stannite-type CuMn2InSe4 (I-42m, no. 121), uniaxial [110] strain of -1% by r²SCAN -> calculated energy band gap 1.2 eV
Pb2LaNbO6 (C2/m, no. 12) by HSE06 -> atomic volume 16 Å3/atom
Pd5Bi (Cmme, no. 67), uniaxial [100] strain of +2.25% by PBEsol -> atomic volume 16 Å3/atom
Ta5RuGe2 (P-4m2, no. 115) by MACE-MPA-0 (machine-learned potential) -> isotropic shear modulus μ (Hill approximation) 83.79 GPa, VRH-averaged elastic modulus E 225.5 GPa, C11 376.7 GPa, C12 164.3 GPa, C13 170.8 GPa, C33 433.1 GPa
Ru6Cu2IrCo6 (Cm), +1.6% uniaxial strain along [001] by HISS (remark: not the ground state) -> calculated energy band gap 0.0 eV
CoPO (P213) by PBEsol -> frequency of the lowest Γ-point optical mode (negative values denote imaginary frequencies) 198.2 cm-1, direction-averaged optical dielectric constant 15.39, directionally averaged long-wavelength refractive index 3.923, birefringence (ne − no) 0.000
C2H8AtN (C2/m, no. 12) by r2SCAN+D4 (remark: without LO-TO splitting) -> highest-frequency Γ mode without LO–TO splitting 3140 cm-1
Cd3Zn3S4Se2 (C2/m, no. 12), same cell size and shape as Cd3Sn3S4Se2 by N12-SX -> calculated energy band gap 1.2 eV